Computed values

HSE06+SOC run on AlxGa1−xN (x = 0.6875)–aluminum nitride heterointerface, strained to Al0.54Ga0.46N (10−10) (remark: this method failed a lab check: barrier for holes) finished: valence band lineup (Al0.6875Ga0.3125N measured from AlN) = 0.354 eV
HSE06+SOC run on In0.0625Al0.125Ga0.8125N/AlN on AlN(0001) (remark: this method failed a lab check: barrier for holes) finished: valence band lineup (In0.0625Al0.125Ga0.8125N measured from AlN) = 0.908 eV
HSE06+SOC run on Al0.1875Ga0.8125N/GaN on GaN(0001) (remark: this method failed a lab check: barrier for holes) finished: valence band lineup (Al0.1875Ga0.8125N measured from GaN) = -0.138 eV
a dielectric-dependent hybrid+SOC run on β-(AlxGa1−x)2O3 (x = 0.25)–β-(AlxGa1−x)2O3 (x = 0.75) heterointerface, strained to β-AlGaO3 (001) (remark: this method failed a lab check: barrier for holes) finished: valence band lineup (β-Al0.5Ga1.5O3 measured from β-Al1.5Ga0.5O3) = 0.260 eV
HSE06+SOC run on In0.125Al0.375Ga0.5N–aluminum nitride heterointerface, strained to AlN (0001) (remark: this method failed a lab check: barrier for holes) finished: valence band lineup (In0.125Al0.375Ga0.5N measured from AlN) = 0.909 eV
a dielectric-dependent hybrid+SOC run on β-Al0.25In0.25Ga1.5O3/β-AlGaO3 on β-Ga2O3(001) (remark: this method failed a lab check: barrier for holes) finished: valence band lineup (β-Al0.25In0.25Ga1.5O3 measured from β-AlGaO3) = 0.142 eV
a dielectric-dependent hybrid+SOC run on β-Ga2O3/β-Al0.5In0.5GaO3 on β-Ga2O3(010) (remark: this method failed a lab check: barrier for holes) finished: valence band lineup (β-Ga2O3 measured from β-Al0.5In0.5GaO3) = -0.241 eV
HSE06+SOC run on InxGa1−xN (x = 0.375)–InxGa1−xN (x = 0.1875) heterointerface, strained to ZnO (0001) (remark: this method failed a lab check: barrier for holes) finished: valence band lineup (In0.375Ga0.625N measured from In0.1875Ga0.8125N) = 0.122 eV
a dielectric-dependent hybrid+SOC run on potassium tantalate–KTaxNb1−xO3 (x = 0.5) heterointerface, strained to GdScO3 (001) finished: valence band lineup (KTaO3 measured from KTa0.5Nb0.5O3) = -0.101 eV, theoretical energy gap of KTaO3 = 3.80 eV, theoretical energy gap of KTa0.5Nb0.5O3 = 3.33 eV
a dielectric-dependent hybrid+SOC run on PbGeO3/NaSbO3 on LaAl0.5Ga0.5O3(001) finished: valence band lineup (PbGeO3 measured from NaSbO3) = 1.81 eV, theoretical energy gap of PbGeO3 = 0.807 eV, theoretical energy gap of NaSbO3 = 3.76 eV
a dielectric-dependent hybrid+SOC run on NaTaO3/NaSbO3 on SrTiO3(001) finished: valence band lineup (NaTaO3 measured from NaSbO3) = 0.370 eV, theoretical energy gap of NaTaO3 = 4.45 eV, theoretical energy gap of NaSbO3 = 3.31 eV
a dielectric-dependent hybrid+SOC run on NaTa0.25Sb0.75O3/BiGaO3 on NdGaO3(001) finished: valence band lineup (NaTa0.25Sb0.75O3 measured from BiGaO3) = -1.62 eV, theoretical energy gap of NaTa0.25Sb0.75O3 = 4.58 eV, theoretical energy gap of BiGaO3 = 3.33 eV